Simulation summary

Compound  Symmetry  Case  Functional  Remark  Result
C6Cr23  #225  Zr_Cr center (12-fold site), on 1 of 23 sublattice sites  LDA  doubtful: it includes the strain energy of another functional's geometry  substitution energy 0.9 eV
Fe2Ni3Pt5  #123  -  HSE  doubtful: it includes the strain energy of another functional's geometry  ΔHf -0.4 eV/atom
NbTa8  #139  -  mBEEF  -  mean density of states in a window of roughly ±0.4 eV centred on EF 1.354 states/eV per atom
Nb2Si2Ta  #127  -  r²SCAN  -  V/N 16 Å^3/atom